Formula & Space group & System & Method & Calculated E$_{gap}$ [eV] \\
\hline
YInAlGaO$_6$ & R3, No. 146 & biaxially strained by +1% in the (0001) plane & r²SCAN & 3.3 \\